When MgCd3 in #139 is calculated with r²SCAN (remark: doubtful), the average band velocity magnitude at EF is 12.01 10⁵ m/s.

When SnCoGe in F-43m is calculated with LDA (remark: doubtful), the average band velocity magnitude at EF is 6.048 10⁵ m/s.

We ran GGA-PBEsol on AlLa2Y in #119 and found that its average band velocity magnitude at EF is 2.817 10⁵ m/s, its ħω_p (directional average) is 3.626 eV, its bare in-plane plasma frequency ωp,ab is 3.735 eV, its free-carrier plasma energy in the c direction is 3.398 eV, its (ρλ)_avg over directions is 12.08 10⁻¹⁶ Ω m² and its product of resistivity and electron mean free path in the ab plane is 11.32 10⁻¹⁶ Ω m².

We ran vdW-DF-cx on 4H-Cu (remark: doubtful) and found that its average band velocity magnitude at EF is 10.08 10⁵ m/s.

We ran MS-PBEl on LaRu in #194 and found that its average band velocity magnitude at EF is 6.170 10⁵ m/s.

When WTa in #227 is calculated with r2SCAN+SOC (remark: doubtful), the average band velocity magnitude at EF is 6.297 10⁵ m/s.

We ran HSE on LaScNiCu in #38 (remark: doubtful) and found that its average band velocity magnitude at EF is 3.857 10⁵ m/s.

When Zn3Ge in #221 is calculated with vdW-DF3-opt2 (remark: doubtful), the average band velocity magnitude at EF is 12.55 10⁵ m/s.

We ran r²SCAN on NbZn in #11 (remark: doubtful) and found that its average band velocity magnitude at EF is 3.267 10⁵ m/s.

When Sc2AuIn in #123 (2 GPa) is calculated with r²SCAN (remark: doubtful), the average band velocity magnitude at EF is 3.836 10⁵ m/s.

When Ir2ZnGe in #123 is calculated with GGA-PBEsol (remark: doubtful), the average band velocity magnitude at EF is 3.483 10⁵ m/s.

When Li2In in #139 (lattice parameters set to Mg2In values) is calculated with AM05 (remark: doubtful), the average band velocity magnitude at EF is 8.956 10⁵ m/s.

We ran AM05 on SnAuAgIn in #119 (remark: doubtful) and found that its average band velocity magnitude at EF is 9.743 10⁵ m/s.

When Ca3Zn in #187 is calculated with GGA-PBEsol (remark: doubtful), the average band velocity magnitude at EF is 2.426 10⁵ m/s.

When ZrGa2Si in #123 is calculated with LDA (remark: doubtful), the average band velocity magnitude at EF is 5.474 10⁵ m/s.

We ran HSEsol on WMoAl2 in #6 (lattice parameters set to WMoNi2 values) (remark: doubtful) and found that its average band velocity magnitude at EF is 5.896 10⁵ m/s.

When Rh in #194 ((0001) in-plane biaxial strain of -2%) is calculated with r²SCAN (remark: doubtful), the average band velocity magnitude at EF is 4.544 10⁵ m/s.

We ran GGA-PBEsol on Ni2CuGa in #123 ([110], [001] shear strain component = +6.75%) (remark: doubtful) and found that its average band velocity magnitude at EF is 3.801 10⁵ m/s.

We ran LAK on InSnSb2 in #166 and found that its average band velocity magnitude at EF is 9.280 10⁵ m/s.

When Lu3Zr in Pm-3m is calculated with r²SCAN (remark: doubtful), the average band velocity magnitude at EF is 2.269 10⁵ m/s.

We ran HSE on zincblende CuO (uniaxially strained by -2.4% along [110]) and found that its average band velocity magnitude at EF is 4.017 10⁵ m/s.

When Ag3Sn in #25 is calculated with r²SCAN (remark: doubtful), the average band velocity magnitude at EF is 10.23 10⁵ m/s.

When MgPd2Ga in #123 is calculated with HSE12s (remark: doubtful), the average band velocity magnitude at EF is 9.097 10⁵ m/s.

We ran r²SCAN on TaZnSi2 in #123 (remark: doubtful) and found that its average band velocity magnitude at EF is 5.538 10⁵ m/s.